r2SCAN meta-GGA predicts that SrKB5O9 (#14) has a V_zz at the K nucleus of 2.36 ×10²¹ V/m², a K quadrupolar asymmetry parameter η_Q of 0.87, an absolute value of eQV_zz/h at the potassium nucleus of 3.45 MHz, a max. NQR freq. (K) of 1.93 MHz, a V_zz at the Sr nucleus of -6.06 ×10²¹ V/m² and a Sr quadrupolar asymmetry parameter η_Q of 0.71.